Calculated properties

TiN(111), with a full layer of O in the places of the next N, and H on one O in three, reaction C5H13O3Si* + H2O → C5H14O3Si + OH* at a full inhibitor layer of trimethoxy(propyl)silane (bound by Si(nPr)(OMe)3 + H* → SiC5H13O2* + CH4O; 1.8 per nm²), 1.62 nm² cell by r²SCAN+rVV10 (remark: this method missed its lab check on layers' densities and losses; a higher saddle may lie on the way) -> activation barrier from the adsorbed state 2.48 eV, saddle-point energy relative to the isolated reactants 1.78 eV
a-HfO2 (6.7 OH/nm²), reaction CoCp2 → Co(C5H5)* + C5H5* (CoCp2 = bis(cyclopentadienyl)cobalt), 1.19 nm² supercell by r²SCAN+rVV10 (remark: this method missed its lab check on barriers; a lower path may exist; a spin crossing wasn't calculated; a structure isn't fully relaxed; its electronic state is in doubt; one patch of a glass that a learned potential made; the path was followed in a higher electronic state; the saddle covers only part of the step) -> activation barrier from the adsorbed state 1.68 eV, saddle-point energy relative to the isolated reactants 0.63 eV
NH2-functionalized α-cristobalite SiO2(101) (4.9 groups nm⁻²), reaction N-H* + HfCp(NMe2)3 → N-Hf(NMe2)3* + CpH (HfCp(NMe2)3 = (cyclopentadienyl)tris(dimethylamido)hafnium), 1.63 nm² supercell by rev-vdW-DF2//r²SCAN+rVV10 (remark: r2SCAN+rVV10 missed its lab check on barriers; a higher saddle may lie on the way; a lower path may exist; the slab has a lower form; the surface is metastable, as it has a lower form) -> activation barrier from the adsorbed state 1.64 eV, saddle-point energy relative to the isolated reactants 0.88 eV